Ca3SSe2 [P-3m1]
functional: DFT-PBEsol
ΔHf: -2.09 eV atom⁻¹

AlPtSi [F-43m]
functional: r2SCAN+rVV10
ΔHf: -0.77 eV atom⁻¹

AlLuO6Y2 [P3m1]
functional: hybrid DFT (HSE06)
ΔHf: -3.29 eV atom⁻¹

MgO6Pt3 [Cmmm]
functional: BEEF-vdW
remark: doubtful: it includes the strain energy of another functional's geometry
ΔHf: -0.99 eV atom⁻¹

HfMoN4Zr2 [Pmmm]
functional: BEEF-vdW
ΔHf: -1.29 eV atom⁻¹

ordered TaSi0.5Ge1.5 [C2]
functional: MACE-MPA-0 (machine-learned potential)
ΔHf: -0.28 eV atom⁻¹

ordered SnS0.75Se0.25 [P4/mmm]
functional: DFT (r2SCAN)
ΔHf: -0.39 eV atom⁻¹

BiCl6MgRb [P312]
functional: AM05
remark: doubtful: it includes the strain energy of another functional's geometry
ΔHf: -1.51 eV atom⁻¹

VPb2I6 [C2/m]
functional: rVV10
ΔHf: -0.90 eV atom⁻¹

BeNaP [P63/mmc]
functional: MACE-MPA-0 (machine-learned potential)
ΔHf: -0.48 eV atom⁻¹

Al2SeSI2 [P-1]
functional: r2SCAN+D3(BJ)-ATM
ΔHf: -1.08 eV atom⁻¹

In2Sc3P5 [C2/m]
functional: DFT (r2SCAN)
ΔHf: -0.97 eV atom⁻¹

AgY2 [P4/mmm]
functional: revTPSS
remark: doubtful: it includes the strain energy of another functional's geometry
ΔHf: -0.18 eV atom⁻¹

InTi3Zn2 [P4/mmm]
functional: DFT-PBEsol
ΔHf: -0.21 eV atom⁻¹

AgLaYZn [F-43m]
functional: SOGGA
ΔHf: -0.24 eV atom⁻¹

NaSnAs [R3m]
functional: rMS-RPBEl
remark: doubtful: the cell isn't fully relaxed
ΔHf: -0.34 eV atom⁻¹

AsBiLa3Sb [C2/c]
functional: DFT (r2SCAN)
ΔHf: -1.54 eV atom⁻¹

GaMgPt6 [P4/mmm]
functional: MS2
ΔHf: -0.53 eV atom⁻¹

AgZnGaAl2 [I4mm]
functional: DFT (r2SCAN)
ΔHf: 0.11 eV atom⁻¹

CdFe2SiP [I4mm]
functional: SevenNet-l3i5 (machine-learned potential)
ΔHf: -0.24 eV atom⁻¹

C2Mo2NNb [Amm2]
functional: hybrid DFT (HSE06)
ΔHf: -0.48 eV atom⁻¹

LaMg6Al2 [P4/mmm]
functional: hybrid DFT (HSE06)
ΔHf: -0.18 eV atom⁻¹

AuLaNaSb [F-43m]
functional: DFT-PBEsol
ΔHf: -0.71 eV atom⁻¹

calcite-type CO3Zn
functional: DFT-PBEsol
ΔHf: -1.50 eV atom⁻¹
measured: formation enthalpy = -194.2 kcal/mol (298 K)